First-principles data

Mo2W2SeTe7 in Pm, 2 + 2 superlattice
functional: rev-vdW-DF2
mean nearest-neighbour (NN) distance of molybdenum for a coordination number of 6: 2.708 angstrom
mean nearest-neighbour (NN) distance of tungsten for a coordination number of 6: 2.714 angstrom